DFT results

crystal, case, method, remark, initial-state Zn 1s binding-energy shift (relative to its element's mean in the defect-free film) [eV], initial-state Zn 1s binding-energy shift (relative to the same atom without the defect) [eV]
amorphous InGaZnO4, "Zn atom (bonded to 4 O; 3.62 Å from the defect) at an O vacancy (charge +2; the missing O was bonded to 2 Ga and 1 Zn; nearest metals Ga at 1.6 Å, Zn at 1.9 Å, Zn at 2.5 Å, Ga at 2.8 Å and Zn at 3.1 Å)", r²SCAN, "not checked against measurements; a learned potential made the glass; includes a lasting rearrangement of the glass; without the cell's charged background, about 0.2 eV higher per unit of positive charge; with the core hole its sign may differ", 0.23, 0.07